First-principles data

When the Au(Hf) defect in monoclinic hafnia (space group P21/c, #14) (overall spin moment 0 μB when the defect charge is +1, 1 μB when it is 0, metastable arrangement when it is 0) is calculated with HISS (remark: one charge is never the lowest (negative U); such values missed their lab check), the relaxation energy (charge +1, from the geometry of charge 0) is 1.41 eV, the Huang Rhys factor (charge +1, from the geometry of charge 0) is 27, the effective phonon energy (charge +1, along the +1/0 configuration coordinate) is 48 meV, the relaxation energy (charge 0, from the geometry of charge +1) is 1.47 eV, the Huang Rhys factor (charge 0, from the geometry of charge +1) is 32 and the effective phonon energy (charge 0, along the +1/0 configuration coordinate) is 41 meV.
When the Ta(i) defect in 4H-silicon carbide (net magnetization 0 μB (q = +1), 1 μB (q = 0)) is calculated with DD-r²SCAN (remark: a lower electronic state was found; such values missed their lab check), the relaxation energy (charge +1, from the geometry of charge 0) is 0.58 eV, the Huang Rhys factor (charge +1, from the geometry of charge 0) is 22, the effective phonon energy (charge +1, along the +1/0 configuration coordinate) is 23 meV, the relaxation energy (charge 0, from the geometry of charge +1) is 0.49 eV, the Huang Rhys factor (charge 0, from the geometry of charge +1) is 13 and the effective phonon energy (charge 0, along the +1/0 configuration coordinate) is 34 meV.
We ran DD-r²SCAN on Ga on Si's site next to interstitial C in diamond cubic Si (space group Fd-3m) (net spin 0 μB at charge +1 and 1 μB at charge 0, in a metastable form at charge 0) (remark: it has rearranged away from the named sites; such values missed their lab check) and found that its relaxation energy (charge +1, from the geometry of charge 0) is 0.46 eV.
When the Re(Si) defect in β-silicon nitride (space group P63/m, #176) (net magnetization 1 μB (q = 0), 0 μB (q = -1)) is calculated with r2SCAN (remark: such values missed their lab check), the relaxation energy (charge 0, from the geometry of charge -1) is 0.64 eV, the Huang Rhys factor (charge 0, from the geometry of charge -1) is 14, the effective phonon energy (charge 0, along the 0/-1 configuration coordinate) is 36 meV, the relaxation energy (charge -1, from the geometry of charge 0) is 0.64 eV, the Huang Rhys factor (charge -1, from the geometry of charge 0) is 14 and the effective phonon energy (charge -1, along the 0/-1 configuration coordinate) is 36 meV.
We ran r2SCAN on interstitial Fe in alpha-quartz SiO2 (space group P3221) (net spin 3 μB at charge +1 and 4 μB at charge 0, in a metastable form at charge 0) (remark: such values missed their lab check) and found that its relaxation energy (charge +1, from the geometry of charge 0) is 2.64 eV, its Huang Rhys factor (charge +1, from the geometry of charge 0) is 67, its effective phonon energy (charge +1, along the +1/0 configuration coordinate) is 36 meV, its effective phonon energy (charge 0, along the +1/0 configuration coordinate) is 30 meV and its emission width at 0 K (hole capture at charge 0) is 0.67 eV.
When interstitial H in HfSiO4 (space group I41/amd) (net spin 0 μB at charge +1 and 1 μB at charge 0) is calculated with HISS (remark: one charge is never the lowest (negative U); such values missed their lab check), the relaxation energy (charge +1, from the geometry of charge 0) is 5.01 eV and the relaxation energy (charge 0, from the geometry of charge +1) is 1.30 eV.
We ran r2SCAN on Hg on Zr's site in monoclinic ZrO2 (space group P21/c) (net spin 0 μB at charge 0 and 1 μB at charge -1, in a metastable form at charge -1) (remark: one charge is never the lowest (negative U); from an extrapolated curve; such values missed their lab check) and found that its relaxation energy (charge 0, from the geometry of charge -1) is 0.82 eV.
We ran DD-r²SCAN on the (v(O)–Sn(Ga)) defect complex in IGZO (InGaZnO4) (space group P2/m, #10) (cation-ordered structure, O site coordinated by 1 Ga + 3 In, average distance 2.15 Å, total magnetic moment 0 μB for q = +3 and 1 μB for q = +2, metastable configuration for q = +2) (remark: one charge is never the lowest (negative U); the pair isn't bound at some charges; from an extrapolated curve; such values missed their lab check) and found that its relaxation energy (charge +2, from the geometry of charge +3) is 1.37 eV.
When the Ga(P) defect in cubic indium phosphide (space group F-43m, #216) (net magnetization 2 μB (q = 0), 1 μB (q = -1)) is calculated with DD-r²SCAN (remark: the spin is unsure; such values missed their lab check), the relaxation energy (charge 0, from the geometry of charge -1) is 0.23 eV, the Huang Rhys factor (charge 0, from the geometry of charge -1) is 16, the effective phonon energy (charge 0, along the 0/-1 configuration coordinate) is 13 meV, the relaxation energy (charge -1, from the geometry of charge 0) is 0.27 eV, the Huang Rhys factor (charge -1, from the geometry of charge 0) is 17 and the effective phonon energy (charge -1, along the 0/-1 configuration coordinate) is 15 meV.
When the (H(i)–v(O)) defect complex in β-gallium(III) oxide (on O bonded to 3 Ga at 1.91 Å on average, magnetization 1 μB per cell at charge +2 and 0 μB per cell at charge +1, not the lowest-energy form at charge +1) is calculated with HISS (remark: one charge is never the lowest (negative U); the pair isn't bound at some charges; such values missed their lab check), the relaxation energy (charge +2, from the geometry of charge +1) is 1.46 eV, the Huang Rhys factor (charge +2, from the geometry of charge +1) is 48, the effective phonon energy (charge +2, along the +2/+1 configuration coordinate) is 26 meV, the relaxation energy (charge +1, from the geometry of charge +2) is 1.37 eV, the Huang Rhys factor (charge +1, from the geometry of charge +2) is 45 and the effective phonon energy (charge +1, along the +2/+1 configuration coordinate) is 26 meV.
When the v(O) defect in cubic indium(III) oxide (net magnetization 0 μB (q = +2), 1 μB (q = +1)) is calculated with HSE06 (remark: from an extrapolated curve; such values missed their lab check), the relaxation energy (charge +1, from the geometry of charge +2) is 0.43 eV and the Huang Rhys factor (charge +1, from the geometry of charge +2) is 17.
We ran DD-r²SCAN on the Hf(Al) defect in α-aluminum oxide (net magnetization 0 μB (q = -1), 1 μB (q = -2)) (remark: such values missed their lab check) and found that its relaxation energy (charge -1, from the geometry of charge -2) is 1.53 eV, its Huang Rhys factor (charge -1, from the geometry of charge -2) is 30, its effective phonon energy (charge -1, along the -1/-2 configuration coordinate) is 43 meV, its relaxation energy (charge -2, from the geometry of charge -1) is 1.18 eV, its Huang Rhys factor (charge -2, from the geometry of charge -1) is 24 and its effective phonon energy (charge -2, along the -1/-2 configuration coordinate) is 38 meV.
We ran HSE06 on the Fe(Ge) defect in germanium-I (overall spin moment 2 μB when the defect charge is 0, 3 μB when it is -1, metastable arrangement when it is -1) (remark: the spin is unsure; may be a broken-symmetry spin state; depends on the cell's size; such values missed their lab check) and found that its relaxation energy (charge 0, from the geometry of charge -1) is 0.03 eV, its Huang Rhys factor (charge 0, from the geometry of charge -1) is 3.8, its effective phonon energy (charge 0, along the 0/-1 configuration coordinate) is 7 meV, its relaxation energy (charge -1, from the geometry of charge 0) is 0.04 eV, its Huang Rhys factor (charge -1, from the geometry of charge 0) is 4.2 and its effective phonon energy (charge -1, along the 0/-1 configuration coordinate) is 10 meV.
We ran HSE06 on the Ag(Ga) defect in wurtzite gallium nitride (overall spin moment 1 μB when the defect charge is -1, 0 μB when it is -2, metastable arrangement when it is -1) (remark: such values missed their lab check) and found that its relaxation energy (charge -1, from the geometry of charge -2) is 0.44 eV, its Huang Rhys factor (charge -1, from the geometry of charge -2) is 8.3, its effective phonon energy (charge -1, along the -1/-2 configuration coordinate) is 44 meV, its relaxation energy (charge -2, from the geometry of charge -1) is 0.47 eV, its Huang Rhys factor (charge -2, from the geometry of charge -1) is 9.0 and its effective phonon energy (charge -2, along the -1/-2 configuration coordinate) is 44 meV.
When a Tc atom occupying a Ga lattice site in CuAu-I ordered InGaAs2 (space group #115) (total magnetic moment 1 μB for q = +1 and 0 μB for q = 0) is calculated with DD-r²SCAN (remark: such values missed their lab check), the relaxation energy (charge +1, from the geometry of charge 0) is 0.07 eV, the Huang Rhys factor (charge +1, from the geometry of charge 0) is 3.4, the effective phonon energy (charge +1, along the +1/0 configuration coordinate) is 18 meV, the relaxation energy (charge 0, from the geometry of charge +1) is 0.07 eV, the Huang Rhys factor (charge 0, from the geometry of charge +1) is 3.4 and the effective phonon energy (charge 0, along the +1/0 configuration coordinate) is 19 meV.
When a vacancy of Si in Si2N2O (space group Cmc21) (net spin 1 μB at charge -3 and 0 μB at charge -4) is calculated with HISS (remark: an unsure charge correction; such values missed their lab check), the relaxation energy (charge -3, from the geometry of charge -4) is 1.04 eV, the Huang Rhys factor (charge -3, from the geometry of charge -4) is 17, the effective phonon energy (charge -3, along the -3/-4 configuration coordinate) is 52 meV, the relaxation energy (charge -4, from the geometry of charge -3) is 1.12 eV, the Huang Rhys factor (charge -4, from the geometry of charge -3) is 18 and the effective phonon energy (charge -4, along the -3/-4 configuration coordinate) is 55 meV.
When the Ge(Al) defect in 2H-aluminum nitride (net magnetization 0 μB (q = +1), 1 μB (q = 0)) is calculated with HISS (remark: one charge is never the lowest (negative U); from an extrapolated curve; such values missed their lab check), the relaxation energy (charge 0, from the geometry of charge +1) is 1.50 eV and the Huang Rhys factor (charge 0, from the geometry of charge +1) is 31.
We ran HISS on Ga on Hf's site in HfZrO4 (space group Pc) (net spin 1 μB at charge 0 and 0 μB at charge -1) (remark: the same atoms are lower as another defect; such values missed their lab check) and found that its relaxation energy (charge 0, from the geometry of charge -1) is 1.48 eV, its Huang Rhys factor (charge 0, from the geometry of charge -1) is 44, its effective phonon energy (charge 0, along the 0/-1 configuration coordinate) is 29 meV, its relaxation energy (charge -1, from the geometry of charge 0) is 1.55 eV, its Huang Rhys factor (charge -1, from the geometry of charge 0) is 43 and its effective phonon energy (charge -1, along the 0/-1 configuration coordinate) is 32 meV.
When the v(C) defect in diamond (carbon) (net magnetization 3 μB (q = -1), 2 μB (q = -2)) is calculated with DD-r²SCAN (remark: such values missed their lab check), the relaxation energy (charge -1, from the geometry of charge -2) is 0.10 eV, the Huang Rhys factor (charge -1, from the geometry of charge -2) is 1.3, the effective phonon energy (charge -1, along the -1/-2 configuration coordinate) is 81 meV, the relaxation energy (charge -2, from the geometry of charge -1) is 0.10 eV, the Huang Rhys factor (charge -2, from the geometry of charge -1) is 1.2 and the effective phonon energy (charge -2, along the -1/-2 configuration coordinate) is 82 meV.
When interstitial H in hexagonal La2O3 (space group P-3m1) (net spin 0 μB at charge +1 and 1 μB at charge 0) is calculated with DD-r²SCAN (remark: one charge is never the lowest (negative U); such values missed their lab check), the relaxation energy (charge +1, from the geometry of charge 0) is 1.07 eV, the Huang Rhys factor (charge +1, from the geometry of charge 0) is 32, the effective phonon energy (charge +1, along the +1/0 configuration coordinate) is 28 meV and the effective phonon energy (charge 0, along the +1/0 configuration coordinate) is 27 meV.
We ran HSE06 on the P(Ga) defect in gallium antimonide-I (remark: an unsure finite-size correction; unreliable, as a larger cell changes the relaxation energy greatly) and found that its relaxation energy (hole capture at charge 0) is 0.14 eV and its mean phonon energy (hole capture at charge 0) is 20 meV.